| compound | symmetry | system | theory | remark | result |
|---|---|---|---|---|---|
| Fr2NaGaF6 | Fm-3m, cubic | - | r²SCAN | - | volume per atom 17.2 A^3/atom |
| ScZrRhCu | F-43m, cubic | +1.5% isotropic strain within the (001) plane | PET-OMAD-S (machine-learned potential) | - | volume per atom 16.9 A^3/atom |
| SrZnGa | Imm2, orthorhombic | - | r²SCAN | - | lattice parameter along the a axis 4.628 Å; lattice constant b 7.664 Å; c lattice constant 7.955 Å; crystallographic density Dx 5.244 g/cc; mean NN distance 2.850 Å |
| Mg2SiTe4 | I-42m, tetragonal | - | GAM | - | lowest zone-centre optic mode frequency (negative when imaginary) 44.68 cm-1; mean high-frequency relative permittivity 6.133; zero-frequency electronic refractive index (directional average) 2.477; linear birefringence (e-ray index minus o-ray index) 0.042 |
| isoferroplatinum (Pt3Fe) | - | - | TM | - | theoretical band gap 0.00 eV |
| Cs2K2Mg4SbAs3 | I4mm, tetragonal | -1.5% isotropic strain within the (001) plane | r²SCAN | - | theoretical smallest direct gap 1.482 eV |
| NaGe2H3O5 | P1, triclinic | - | DD-RSH-CAM | - | theoretical band gap 5.79 eV |
| Ta2VSi2Ge | Cmmm, orthorhombic | - | r²SCAN | - | lowest zone-centre optic mode frequency (negative when imaginary) -97.23 cm-1 |
| AlTiTa | P4/nmm, tetragonal | - | r²SCAN | - | volume per atom 17.0 A^3/atom |
| Tl3InH4S4 | P1 | - | r²SCAN+D3(BJ) | - | highest Γ-point phonon frequency of the simulation cell 4350 cm-1 |
| SnSi7 | Cm | +1.6% biaxial strain in the (001) plane, other dimensions held | PET-OMat-S (machine-learned potential) | without LO-TO splitting | highest-frequency Γ mode without LO–TO splitting 476 cm-1 |
| NbMoPd | P4/nmm, tetragonal | -2% isotropic strain within the (001) plane | LAK | - | DOS near EF (about ±0.2 eV) 0.579 states/eV per atom |
| M'-type LuTaO4 | - | - | PBEsol | without LO-TO splitting | highest-frequency Γ mode without LO–TO splitting 805 cm-1 |
| V2Mn3Al | Cmmm, orthorhombic | - | PBEsol | doubtful; without LO-TO splitting | highest-frequency Γ mode without LO–TO splitting 432 cm-1 |
| Cs3OI | Pm-3m | - | PBEsol | - | single-crystal elastic constant C44 7.67 GPa; Poisson's ratio from the Hill-averaged bulk and shear moduli 0.263; longitudinal wave speed cL in a polycrystal 2.531 km/s; polycrystalline transverse sound velocity 1.435 km/s; Debye temperature (elastic) 139.8 K |
| GaAlBP3 | P3m1, trigonal | +1.5% isotropic strain within the (0001) plane | PBEsol on HSE06 bands with spin–orbit coupling | - | electron mobility μe normal to the strain plane at room temperature 47.18 cm²/(V s); isotropically averaged hole mobility (T = 300 K) 331.7 cm²/(V s); average μh in the strain plane at room temperature 428.0 cm²/(V s); out-of-plane hole mobility at room temperature (normal to the strain plane) 139.2 cm²/(V s) |
| WMo3S6Te2 | P3m1, trigonal | - | HSE06 | - | theoretical smallest direct gap 1.701 eV |
| CaBeSi2N4 | I-4, tetragonal | - | PBEsol | - | formation enthalpy -1.10 eV per atom |
| CsScGeBr6 | P312, trigonal | under 1 GPa | PBEsol | - | volume per atom 35.4 A^3/atom |
| Ca4AuCu | I422, tetragonal | -2% isotropic strain within the (001) plane | HSE06 | - | theoretical band gap 0.00 eV |
| Ag2B2S3Se | C2 | - | r²SCAN | - | CBM effective mass 0.37 m_e |
| GeTiO4 | Cc, monoclinic | -2% isotropic strain within the (100) plane | r²SCAN | without LO-TO splitting | highest-frequency Γ mode without LO–TO splitting 1022 cm-1 |
| Pd2PtAu | P4/mmm, tetragonal | lattice fixed to that of Pd2CoAu | PBEsol | - | lowest zone-centre optic mode frequency (negative when imaginary) 94.02 cm-1 |
| CuHg2InTe4 | Cm, monoclinic | (010) in-plane biaxial strain of +3.6%, no out-of-plane cell relaxation | PBEsol | without LO-TO splitting | highest-frequency Γ mode without LO–TO splitting 150 cm-1 |